Pt3Ho5 [P6_3/mcm, no. 193] by DFT (r2SCAN) (remark: 4f moments left out) → net magnetic moment 0.00 μB/atom
Mn6VSi11O30 [P1] by r2SCAN+U → calculated band gap 1.67 eV
Ni4Se5O19 [Amm2, no. 38] by r2SCAN+U+rVV10 → largest atomic moment 1.72 μB, magnetisation 0.00 T, lead of parallel spins over the best other order -9 meV per magnetic atom
ordered In0.5Al0.5Te [P6_3mc, no. 186] by r2SCAN+rVV10 → formation energy -0.43 eV/atom
BeNi3Si2 [P-3m1, no. 164] by DFT (r2SCAN) → bulk modulus 210 GPa
Sc2O2Te [I4/mmm, no. 139] by r2SCAN+rVV10 → shear modulus 49 GPa, Young's modulus 126 GPa
ScTaO4 (scandium tantalate) [I4_1md, no. 109] by DFT (r2SCAN) → bulk modulus 213 GPa
CuLiSi2B12 [R3m, no. 160] by DFT (r2SCAN) → formation energy -0.01 eV/atom